Simulation summary

germanium (100)-(2×1) surface, dimer dangling bonds each saturated by one H, reaction Ge-H* + AlCl3 → Ge-Cl* + AlHCl2 (ligand's swap with surface hydrogen), 1.28 nm² cell by r2SCAN+rVV10 => length of the new Ge-Cl bond in the product 2.19 Å